First-principles data

At the HSE06-D3(BJ)//r2SCAN+rVV10 with a ωB97M-V cluster correction level, the etch step (*O)SiF3 + HF(g) → *OH + SiF4(g) (HF breaking the last Si-O back bond; once the site has reacted with 3 HF) on bare α-quartz SiO2(0001) closed by siloxane bridges (simulation box with 1.44 nm² in-plane area) (remark: r2SCAN+rVV10 missed its lab check on barriers) shows an activation energy Ea with respect to the adsorbed reactant state of 1.06 eV, an energy of the transition state with respect to the infinitely separated reactants of 0.81 eV, a reverse activation barrier with respect to the adsorbed final state of 1.27 eV and an overall activation barrier including desorption (largest uphill energy difference from any state to a later one) of 1.06 eV.